r2SCAN run on trigonal B18Ba2Ca7S36 (P-3) finished: mass per unit volume = 2.33 g/cm3, decomposition energy ΔEd (compound minus competing phases) = 28 meV atom⁻¹, atomisation energy per atom = 4.81 eV per atom
r2SCAN run on Li2B2Se5 (C2/c) finished: net spin moment = 0.00 μB per atom
optB86b-vdW run on tetragonal NbON (niobium oxynitride) (I41md) finished: mass per unit volume = 5.16 g/cm3
r2SCAN, of the electrons alone, at long wavelengths run on triclinic BeCl12Li4Tl2 (P1) finished: linear birefringence = 0.044, optical refractive index = 1.863
r2SCAN run on trigonal CsOTl (P3m1) finished: ion-clamped dielectric constant (r²SCAN) = 5.40
r2SCAN with the coupling to phonons run on CuSe2 (Pa-3) finished: electronic heat capacity coefficient γel (r2SCAN functional) = 6.56 mJ/(mol K²)
phonons alone in r2SCAN, at 300 K run on AcPt2Be2C (I4/mmm) finished: electron MFP at 300 K from r²SCAN = 18.4 nm
an optimally tuned hybrid (PBE-based) run on cristobalite-type boron arsenate finished: tuned fraction of short-range exact exchange = 32.6 %, Wannier function spread (tuning orbital) = 1.75 Å²
r2SCAN+rVV10 run on tetragonal BaFMnSb (P4/nmm) finished: cell volume per atom = 24.2 Å^3/atom
r2SCAN run on monoclinic AgCuS2Tl2 (P21/c) finished: formation energy per atom = -0.29 eV per atom
r2SCAN run on tetragonal InSbTl2 (P4/nmm) finished: net spin moment = 0.00 μB per atom
r2SCAN+rVV10 with independent particles and r2SCAN+rVV10's gap run on rhombohedral InS3Sc (R-3) finished: independent-particle electronic dielectric constant = 7.91, polarization anisotropy of the absorption onset = 0.08 eV
r2SCAN+rVV10 run on trigonal AgAlS2 (silver aluminum sulfide) (P3m1) finished: hole effective mass in the heaviest direction = 1.26 mₑ, VB1–VB2 splitting at the VBM = 0.47 eV, smallest vertical energy difference between the electron band and the next band near the CB edge = 1.81 eV, minimum splitting between the top two valence bands near the VBM = 0.00 eV
r2SCAN+D4 run on orthorhombic ClPSi (Pca21) finished: mass per unit volume = 2.27 g/cm3, decomposition energy ΔEd (compound minus competing phases) = 38 meV atom⁻¹
r2SCAN run on cubic LiCrO2 (lithium chromium oxide) (Fd-3m) finished: net spin moment = 0.00 μB per atom
PBEsol, quasi-harmonic to first order run on beta-zirconium monosilicide finished: average linear thermal expansion coefficient at 300 K (PBEsol) = 7.3 ×10⁻⁶ K⁻¹, mean linear CTE (300–1000 K, PBEsol) = 8.0 ×10⁻⁶ K⁻¹, average Grüneisen parameter at 300 K (PBEsol) = 1.54; vs lab value: ZrSi (phase not stated): linear thermal expansion coefficient = 8.3 10⁻⁶/K
r2SCAN run on W3Re (Pm-3n) finished: formation energy per atom = 0.03 eV per atom
r2SCAN run on monoclinic BaNbO6Ta (P2/m) finished: computed electronic band gap = 3.08 eV
the Bethe-Salpeter equation (on r2SCAN's bands, from G0W0's gap) run on trigonal Ba3O9RaTa2 (P-3c1), gap: G0W0 finished: computed energy of the lowest optically active exciton (with Eg from G0W0) = 4.85 eV
r2SCAN run on orthorhombic OsScTcW (Pmma) finished: ρ(300 K) for 8 nm × 8 nm wire from r2SCAN = 24.6 μΩ cm
r2SCAN run on orthorhombic Si3Tc2Y3 (Cmcm) finished: spin polarization P of the electric current (P < 0 for minority spin) = 0.0 %, minimum directional plasma frequency = 1.51 eV, largest principal plasma frequency = 3.54 eV, resistivity × mean free path (ρλ) = 20.7 10⁻¹⁶ Ω m², (ρλ)_min (best transport axis) = 12.0 10⁻¹⁶ Ω m², ρλ along the worst axis = 58.9 10⁻¹⁶ Ω m²
PBEsol, of the electrons alone run on tetragonal AlNaS2 (I4/mcm) finished: optical refractive index = 2.205, linear birefringence = 0.159
HSE06 run on orthorhombic BN (boron nitride) (Immm) finished: computed electronic band gap = 5.04 eV; vs lab value: BN (phase not stated): band gap = 5.9 eV (298 K)
r2SCAN+rVV10, averaged at 300 K run on Hg2WO4 (C2/c) finished: mean hole effective mass mh* = 0.86 mₑ